Simulation summary

r2SCAN meta-GGA run on Ba4CaPt2In in I4/mcm finished: formation enthalpy = -0.67 eV atom⁻¹
r2SCAN+U run on double perovskite Ca2FeTaO6 finished: volumetric mass density = 5.86 g cm⁻³, decomposition energy (negative if stable) = -22 meV atom⁻¹